According to LDA on PBEsol geometries, randomly placed Ge atoms on Rh sites in Rh (Fm-3m) (12.0 per 100 lattice sites) has a Fermi-level DOS per atom of 1.2 states/(eV atom).
At the r²SCAN level, an O atom (bonded to 1 In and 3 Zn; 3.84 Å from the defect) at interstitial H (charge -1; as a hydroxyl; nearest metals Zn at 2.4 Å, Zn at 2.4 Å, Zn at 2.4 Å, Zn at 2.4 Å and In at 2.5 Å) in amorphous In-Zn-O with In:Zn = 1:2 (remark: not checked against measurements; a learned potential made the glass; it may ionize in a larger cell; metals trap two of the electrons, and in HSE06 such forms are almost never as stable as charge +1; without the cell's charged background, about 0.2 eV higher per unit of positive charge; with the core hole its sign may differ) shows an initial-state chemical shift of the O 1s binding energy from its mean in the defect-free film of 0.28 eV and an initial-state ΔBE(O 1s) vs. the same atom without the defect of -0.14 eV.
According to LC-ωPBE-D3(BJ)/SMD//B3LYP-D4, the aqueous cleavage of the Si-O bond of SiH(SiH3)2-OH (a cluster model of silicon) by F⁻ (3 further explicit waters, etchant at 1 mol/L, associative path) (remark: this method missed its lab check; the change with temperature is unreliable; rough, as its top isn't a saddle) has a log10 of the Eyring rate constant per bond (s⁻¹) at 80 °C and 1 M etchant of -2.7.
At the PBEsol on r2SCAN+rVV10 geometries level, a wurtzite-phase Al0.67Sc0.33N(0001) layer between two platinum (111) contacts held at the same potential (8 cation planes thick, ordered alloy with zigzag chains of the rarer cation, fcc Pt strained to fit the film, single domain, with In in place of all the outermost cations at its top interface, at the top electrode) (remark: the same calculation in r2SCAN+rVV10 missed its lab check; a band edge is near the Fermi level in r2SCAN+rVV10, so carriers may spill into the film; an interface reacted; includes any change in the interface's bonding) shows a Φn(P away from electrode) − Φn(P toward electrode) of -0.79 eV.
According to r2SCAN ΔSCF on r2SCAN+rVV10 geometries, a Cl atom (in a molecule with no bond to the surface; bonded to 2 F) of intact adsorbed ClF3 on HfO2(-111) (monoclinic, fluorinated, F coverage 18.3 nm⁻²) (θ = 0.76 nm⁻²) (remark: its lab check passed, but had no case like this; the surface is metastable, as it has a lower form; partly dissociated, with a bond stretched by over 18%; a bond of the surface opens; less sure, as electrons probably drifted into a level that the hole pulls down; a charge-transfer final state, so the main line may lie higher; functionals disagree widely) has a Cl 2p3/2 core-level binding energy (CLBE, from the surface's pre-adsorption vacuum level, aligned to one measured peak) of 212.23 eV.
At the r2SCAN on HSE06 geometries level, F on O's site next to N on O's site in monoclinic ZrO2 (P21/c) (charge -1, spin 1/2, on the O site with 4 Zr at a mean 2.21 Å and the O site with 3 Zr at a mean 2.09 Å, about C1 symmetry, nucleus: O with 4 Zr at 2.14 to 2.30 Å, 2.14 Å from the atom with the most spin) (remark: in a test radical the isotropic part was over 25% off the all-electron value) shows a ¹⁷O Fermi contact term of -3.91 MHz and an A_dip(¹⁷O) (A∥ = A_iso + 2A_dip) of -6.01 MHz.
According to HSE06 ΔSCF, a Si atom (bonded to 4 O at 1.60 to 1.75 Å; 2.5 Å from the defect's centre; 4.6 Å into the amorphous SiO2 from the interface at the Si face (0001) of 4H-SiC) at an O vacancy (charge +2; 5.4 Å into the amorphous SiO2 from the interface at the C face (000-1) of 4H-SiC) in a stack of nitrided SiO2 on the polar faces of 4H-SiC (remark: atoms' shifts narrowly missed their lab check; one small model of the interface; not converged with the cell's size; the frozen core made Si's shifts 12% too large in test molecules; includes this model's interface dipole) has a ΔBE(Si 2p) vs. the interior average of defect-free 4H-SiC of 4.36 eV.
According to rev-vdW-DF2, the reaction Al(CH3)2BrCl* → Al(CH3)2Br* + Cl* on Al-terminated D023-ZrAl3(110) (remark: this method missed its lab check) has a transition-state energy relative to the adsorbed reactant of 0.47 eV.
At the PW6B95-D3(BJ)//ωB97X-D3(BJ) level, the gas-phase reaction Al(CH3CH(CH3)O)(CH3)2 + H → Al(CH3CH(CH2)O)(CH3)2 + H2, an abstraction shows a molar reaction enthalpy ΔrH at T = 298 K of -5.7 kJ mol⁻¹.
At the r²SCAN level, migration of the Rh interstitial in titanium mononitride (TiN) (Fm-3m) shows a Bader charge on Rh at the saddle point of -0.13 e, a magnetic moment of Rh at the transition state of 0 Bohr magnetons, a relaxation volume at the saddle point of 24.6 Å3, a closest Rh-N contact in the saddle-point configuration of 1.92 Å and a closest Rh-Ti contact in the saddle-point configuration of 2.06 Å.
According to PBEsol, the band of the bend of OH bonded to two Zn (mixed with the bend of OH bonded to Ga; the higher in wavenumber of 2 such; one mode per cell) at the reacting site before the step O-SiH2(NEt2)* + H2O → O-SiH2(OH)* + HNEt2 (earlier: SiH2(NEt2)2 binds at O-H and loses NEt2 as HNEt2) on amorphous InGaZnO4 with 6.9 OH per nm² (1.2 nm² cell) (remark: not checked against measurements; one small patch, and a learned potential made the glass; rough, from few k-points) has an IR band intensity per simulation cell (sum over both field directions parallel to the surface) of 290 km/mol.
According to r2SCAN ΔSCF, a Ga atom (with a share of the trapped electrons; neighbours O at 1.87, 1.88 and 1.91 Å; nearest metal Ga at 2.50 Å; 1.5 Å from the defect) at an O vacancy (charge 0; the missing O was bonded to 3 Ga; nearest metals Ga at 1.5 Å, Ga at 1.6 Å, Ga at 2.1 Å, Ga at 3.2 Å and Ga at 3.4 Å) in am-Ga2O3 (remark: not checked against measurements; a learned potential made the glass) has a XPS chemical shift ΔEb of the Ga 2p level relative to its mean in the defect-free film of -0.55 eV.
At the r2SCAN+rVV10 level, the etch step (*Ge)(*Si)SiCl2 + HCl(g) → (*Ge)SiCl3 + *SiH (HCl breaking the Si-Si back bond; once the site has reacted with 1 HCl) on (100) surface of Si0.5Ge0.5 in the 2×1 reconstruction with one Cl at each end of every dimer (cell area 1.22 nm²) (remark: includes the strain of a crowded layer; one random arrangement of the alloy; other bonds change too) shows a product Si-Cl bond length (new bond) of 2.04 Å and a product Si-H bond length (new bond) of 1.48 Å.
According to r²SCAN, an O atom (of a hydroxyl; neighbours Zn at 1.97 Å (which has 4 O), Zn at 2.01 Å (4 O), Zn at 2.02 Å (4 O); H at 1.032 Å; 1.03 Å from the defect) at interstitial H (charge +1; as a hydroxyl; nearest metals Zn at 2.3 Å, Zn at 2.3 Å, Zn at 2.6 Å, Zn at 2.6 Å and Zn at 2.7 Å) in amorphous In-Zn-O with In:Zn = 1:5 (remark: such values missed their lab check; a learned potential made the glass) has a ¹⁷O quadrupolar coupling constant C_Q of 3.31 MHz and an asymmetry parameter of the nuclear quadrupole interaction of 0.69.
According to harmonic transition-state theory on r2SCAN+rVV10//rev-vdW-DF2, the reaction Co(iPr-amd)2* + H* → Co(iPr-amd)* + HiPr-amd* on Co/Si-terminated CoSi(100) precovered with 10.2 H per nm² (1.56 nm² cell, HiPr-amd: N,N'-diisopropylacetamidine, iPr-amd: N,N'-diisopropylacetamidinate) (remark: the same calculation in rev-vdW-DF2 missed its lab check on clean surfaces' barriers; the energy of spin polarization is rev-vdW-DF2's; close to its periodic image, so may depend on the cell's size; the barrier may be far too high, as the path may not begin at the reactant's lowest pose; the slab's lower magnetic state isn't used; may be too fast, as any rise to the separated fragments isn't counted) has a 200 °C forward rate constant per site at unit coverages, log10(k/s⁻¹) of -2.5, a 300 °C forward rate constant per site at unit coverages, log10(k/s⁻¹) of 0.4 and a 400 °C forward rate constant per site at unit coverages, log10(k/s⁻¹) of 2.4.
At the rev-vdW-DF2 level, the breakup of surface-bound HCOOH into adsorbed HCO and OH fragments on the (111) face of iridium already carrying 2.9 CH2CHCH2 per square nanometer (supercell area of 1.03 nm²) (remark: this method missed its lab check on clean surfaces' barriers; any barrier to entering the layer is left out) shows an apparent activation barrier, referenced to the gas-phase reactant of -0.32 eV.
According to optB88-vdW//rev-vdW-DF2, the reaction MoO2(acac)2* → MoO(acac)2* + O* on Mo(321) (acac: acetylacetonate) (remark: this method puts whole depositions too far uphill) has a reaction energy at infinite separation of the adsorbed species of -1.26 eV.
According to r2SCAN+rVV10, GaN (wurtzite), Li content 8.33% and Ta content 8.33% of cation sites (stress-free, one Ga40Li4Ta4N48 SQS, homogeneous ferroelectric reversal along the path through the layered-hexagonal nonpolar reference) (remark: this method missed its lab check; real films switch at far lower fields) has an ideal coercive field from the steepest point of the switching energy profile, forward of 26.5 MV/cm and an intrinsic coercive field from the maximum slope of the switching path, backward of 26.2 MV/cm.
According to r²SCAN, N at an interstitial site in 3C-silicon carbide (spin-polarized, total moment 0 μB at charge state +1 and 1 μB at charge state 0) (remark: the spin is unsure; a lower electronic state was found) has a configuration-coordinate difference ΔQ between the q = +1 and q = 0 equilibrium geometries of 0.80 amu^½ Å and a maximum atomic displacement between charge states +1 and 0 of 0.07 Å.
At the HSE06 level, Tc on the Ga site in wurtzite gallium(III) nitride (charge +2, spin 1, about C3v symmetry, nucleus: Ga with 4 N at 1.94 to 1.95 Å, 5.24 Å from the atom with the most spin) (remark: the isotropic part lacks core polarization) shows a ⁶⁹Ga principal hyperfine coupling constant (smallest in magnitude) of -0.80 MHz, an intermediate-magnitude principal value of the ⁶⁹Ga hyperfine tensor of -1.23 MHz and a gallium-69 hyperfine parameter along the principal axis of strongest coupling of -1.23 MHz.
According to PBEsol + non-self-consistent spin-orbit coupling on rescaled r2SCAN geometries, a free-standing 3.03 nm thick (10-10) film of WC (P-6m2) (24 atomic layers, unlike faces with the top one C-terminated, 300 K, current along [1-210]) (remark: not checked against measurements; functionals differ widely on its moments) has a ballistic-limit G/W (chemical potential shift Δμ = -0.2 eV) of 19.9 G₀/nm, a ballistic-limit G/W (chemical potential shift Δμ = -0.1 eV) of 18.8 G₀/nm, a ballistic-limit G/W (chemical potential shift Δμ = +0.1 eV) of 15.7 G₀/nm and a ballistic-limit G/W (chemical potential shift Δμ = +0.2 eV) of 13.7 G₀/nm.
At the HSE06 level, the S–Cu complex (S_O–Cu_i) in α-quartz silicon dioxide (P3_221) (charge 0, spin 1/2, about C1 symmetry, nucleus: S with 2 Si at 2.04 to 2.42 Å and 1 Cu at 2.22 Å, part of the defect, 2.22 Å from the atom with the most spin) (remark: this charge is never the stable one; the isotropic part lacks core polarization) shows an isotropic ³³S hyperfine constant of 77.0 MHz and an anisotropic ³³S hyperfine parameter b (A∥ = a + 2b) of 23.7 MHz.
According to RPBE on r2SCAN geometries, vanadium on the Si site in zirconium disilicide (ZrSi2) (Cmcm) (most favorable crystallographically distinct site) (remark: not checked against measurements) has a dissolution energy of V with elemental bulk V and Si as reference states of 1.11 eV.
At the r2SCAN ΔSCF on r2SCAN+rVV10 geometries level, a C atom (in C6H16N2Zr; bonded to 2 H, N and C; one of 2 alike) of the adsorbed product of the step O-H* + O-Zr(NEtMe)3* → (O)2Zr(NEtMe)2* + HNEtMe (earlier: Zr(NEtMe)4 binds at O-H and loses NEtMe as HNEtMe) on (0001) face of hexagonal-phase La2O3 after hydroxylation, with OH at an areal density of 10.0 nm⁻² (θ = 0.83 nm⁻²) (remark: its lab check passed, but had no case like this; one of several forms of this termination; the surface is metastable, as it has a lower form; the product may have lower forms; a little less sure, as it converged slowly) shows a C 1s core-level binding energy (CLBE, from the surface's pre-adsorption vacuum level, aligned to one measured peak) of 289.13 eV.